First-principles data

r2SCAN (our DFT code, on a learned potential's structure, coarse mesh) run on C-doped Cu Σ13(510) grain boundary (configuration 2, tight substitutional site) finished: average segregation energy per defect = -1.05 eV, GB energy = 0.581 J m⁻²
PET-MAD (a learned potential) run on a Σ19(331) grain boundary in Cu with S for its roomy atom, in a 2-fold cell finished: average segregation energy per defect = -0.523 eV, grain boundary excess volume = 0.775 Å
PET-MAD (a learned potential, grain ang: 18, relaxed ang: 14) run on a (10-14) grain boundary in Ru, second form, with S for its roomy atom finished: average segregation energy per defect = -0.32 eV, GB energy = 1.39 J m⁻², grain boundary excess volume = 0.817 Å
r2SCAN (VASP, on a learned potential's structure, mesh ang: 32) run on Rh Σ11(113) with Si_i at GB site 1 finished: average segregation energy per defect = -0.347 eV, GB energy = 0.0162 J m⁻²
PET-MAD (a learned potential) run on C-doped Ru (10-11) GB (interstitial site 3) finished: average segregation energy per defect = -0.456 eV, GB energy = -0.155 J m⁻², grain boundary excess volume = 0.436 Å
r2SCAN (our DFT code, relaxing) run on a (21-30) grain boundary in Ru with its tight atom taken out finished: average segregation energy per defect = -2.70 eV, GB energy = 1.97 J m⁻², grain boundary excess volume = 0.297 Å, specific resistance = 0.6009 fΩ m²
PET-MAD (a learned potential) run on Σ19(116) grain boundary in Mo with O in hole 1 and O in hole 2 and O for its tight atom finished: average segregation energy per defect = -2.34 eV, grain boundary excess volume = 0.777 Å
PET-MAD (a learned potential) run on Σ19(116) grain boundary in Cu with C in hole 1 and S in hole 2 and C for its roomy atom and S for its tight atom finished: average segregation energy per defect = -0.556 eV, GB energy = -0.119 J m⁻², grain boundary excess volume = 1.51 Å
PET-OMATPES (a learned potential) run on cobalt Σ5(310) boundary with an interstitial nitrogen impurity at site #1 finished: average segregation energy per defect = -0.426 eV, grain boundary excess volume = 0.360 Å
r2SCAN run on Mo Σ11(332) grain boundary substitutionally co-doped with O (loose site) and S (tight site) finished: average segregation energy per defect = -1.68 eV, grain boundary excess volume = 1.41 Å, specific resistance = 1.391 fΩ m²
r2SCAN (our DFT code, relaxing) run on Σ = 7 (123) boundary in W with C inserted into interstice 1 finished: average segregation energy per defect = -2.13 eV, grain boundary excess volume = 0.430 Å, specific resistance = 1.940 fΩ m²
PET-MAD (a learned potential) run on Cu Σ5(210) GB with a vacancy at its large-volume site (2× supercell) finished: average segregation energy per defect = 0.149 eV, GB energy = 1.72 J m⁻², grain boundary excess volume = 0.689 Å
PET-MAD (a learned potential) run on S-doped Mo Σ13(320) GB (S_Mo at the tight site) finished: average segregation energy per defect = -2.11 eV, grain boundary excess volume = 0.391 Å
r2SCAN run on Σ19(116) grain boundary in Cu with O in hole 2 and C in hole 3 and S for its roomy atom finished: average segregation energy per defect = -0.478 eV, GB energy = 0.221 J m⁻², grain boundary excess volume = 0.975 Å, specific resistance = 0.8214 fΩ m²
r2SCAN run on a Σ17(530) grain boundary in Mo with C in hole 1 finished: average segregation energy per defect = -2.24 eV, GB energy = 0.827 J m⁻², grain boundary excess volume = 0.308 Å, specific resistance = 0.8069 fΩ m²
PET-MAD (a learned potential) run on a Σ5(210) grain boundary in Rh with H in hole 3 and Cl for its roomy atom finished: average segregation energy per defect = -0.974 eV, grain boundary excess volume = 1.72 Å
r2SCAN (our DFT code, on a learned potential's structure, mesh ang: 32) run on a Σ19(331) grain boundary in Rh with P for its tight atom finished: average segregation energy per defect = -0.547 eV
PET-MAD (a learned potential) run on a Σ11(332) grain boundary in Cu, second form, with O in hole 1 finished: average segregation energy per defect = -0.991 eV, GB energy = 0.332 J m⁻², grain boundary excess volume = 0.329 Å
r2SCAN (our DFT code, on a learned potential's structure, mesh ang: 32) run on W Σ13(510) GB with interstitial P at site 1 finished: average segregation energy per defect = -3.27 eV
PET-MAD (a learned potential) run on (10-15) GB in Ru with C occupying interstitial sites 1 and 3 and S substituting for Ru at the compressed site finished: average segregation energy per defect = -1.15 eV, GB energy = 0.0252 J m⁻², grain boundary excess volume = 0.736 Å
PET-MAD (a learned potential) run on a Σ19(116) grain boundary in W with Cl in hole 1 and Cl in hole 3 finished: average segregation energy per defect = -3.88 eV, GB energy = -1.58 J m⁻², grain boundary excess volume = 1.20 Å
r2SCAN run on a Σ5(310) grain boundary in Mo with O in hole 3 and C for its roomy atom and O for its tight atom finished: average segregation energy per defect = -2.11 eV, GB energy = -4.60 J m⁻², grain boundary excess volume = 1.68 Å, specific resistance = 2.278 fΩ m²
PET-MAD (a learned potential) run on (20-21) Ru grain boundary containing one B atom in each of interstitial voids 1 and 3 finished: average segregation energy per defect = -1.31 eV, grain boundary excess volume = 0.475 Å
LDA (Quantum ESPRESSO, on a learned potential's structure) run on a (10-12) grain boundary in Ru with O in hole 1 finished: average segregation energy per defect = -2.01 eV, GB energy = -0.817 J m⁻²
r2SCAN run on Σ3(112) grain boundary in W with B at interstitial site 1 and substitutional Si at the tight site, in a 2-fold supercell finished: average segregation energy per defect = -0.856 eV, GB energy = -0.274 J m⁻², grain boundary excess volume = 0.910 Å, specific resistance = 1.741 fΩ m²
r2SCAN (VASP, on a learned potential's structure, coarse mesh) run on second variant of the Σ5 (100) twist boundary in molybdenum with the compressed atom removed finished: average segregation energy per defect = -1.96 eV, GB energy = 2.90 J m⁻²
PET-MAD (a learned potential, grain ang: 16, relaxed ang: 12) run on Cl-doped Ir Σ11(332) grain boundary (loose and tight sites both substituted) finished: average segregation energy per defect = -2.24 eV, grain boundary excess volume = 1.29 Å
PET-OMATPES (a learned potential) run on Σ5 twist (100) grain boundary in Co, second form, with S in hole 1 and S in hole 2 finished: average segregation energy per defect = -2.12 eV, GB energy = -0.58 J m⁻², grain boundary excess volume = 0.801 Å
PET-MAD (a learned potential) run on W Σ3(112) with substitutional Si at the expanded GB site finished: average segregation energy per defect = -0.68 eV, grain boundary excess volume = 1.11 Å
PET-MAD (a learned potential) run on a (20-21) grain boundary in Ru with S in hole 1 and O in hole 2 finished: average segregation energy per defect = -1.42 eV, GB energy = -1.07 J m⁻², grain boundary excess volume = 0.920 Å
PET-MAD (a learned potential) run on Mo Σ11(332) with H_i at GB site 1 finished: average segregation energy per defect = -0.609 eV, GB energy = 1.37 J m⁻², grain boundary excess volume = 0.202 Å
r2SCAN run on Σ17(334) boundary in molybdenum whose large-volume host atom is replaced by sulfur and whose small-volume host atom is replaced by carbon finished: average segregation energy per defect = -1.56 eV, GB energy = 0.308 J m⁻², grain boundary excess volume = 0.969 Å, specific resistance = 1.171 fΩ m²